Computed values

* Si2N2O (010) in Cmc21, slab thickness = 8.3 Å: PBEsol theoretical Eg 3.1 eV